* EtOH adsorbed on amorphous SiO2 with 4.1 Si-CH3 per nm², coverage 0.69 per nm², intact: RPBE-D3//r2SCAN+rVV10 (remark: not checked against measurements; one small patch, and a learned potential made the glass) E_ad (negative values indicate attraction to the surface) -0.47 eV